Simulation summary

Crystal  Space group  Theory  Electron band mass [m_0]
lithium dititanate  C2/m  DFT (r2SCAN)  2.50
AgPbSF  P4/nmm  DFT (r2SCAN)  0.94
Ra2CaC6O6N6  R-3  DFT (r2SCAN)  4.00
Tl4Y3PuSe8  R-3m  r2SCAN+rVV10  11.00
Sr4TiN4  P-1  DFT (r2SCAN)  0.53
YCuSe2  Pnma  DFT (r2SCAN)  0.79
C10H16N4Se3  P21  r2SCAN+rVV10  4.30
BaMgBe2Cl8  R-3  DFT (r2SCAN)  0.75
C3H5KN4O3S  P21/c  r2SCAN+rVV10  9.20
KNaTeF6  P312  DFT (r2SCAN)  1.80
RbAgCaCl4  P21/m  r2SCAN+rVV10  0.49
Na2SrNpBr8  P2/m  r2SCAN+rVV10  22.00
BaCd2P2  P-3m1  r2SCAN+rVV10  0.19
AgCo(SO4)2  P-1  r2SCAN+U  44.00
ilmenite cadmium titanium oxide  -  DFT (r2SCAN)  2.30
SiAs  Cmc21  r2SCAN+rVV10  0.40
Ca2MnN3  C2/c  DFT (r2SCAN)  1.60
FeV(PO4)2F2  P-1  r2SCAN+U  4.00
NaLiAlF5  C2/c  DFT (r2SCAN)  0.62
LiCa2CoH6  Fm-3m  DFT (r2SCAN)  5.10
Tl2WBr4Cl2  C2/m  r2SCAN+U+rVV10  1.60
Sc3Al5O12  Ia-3d  DFT (r2SCAN)  1.90
Rb2MoF6  P-3m1  r2SCAN+U  14.00
CaAg2GeSe4  Pmn21  r2SCAN+rVV10  0.21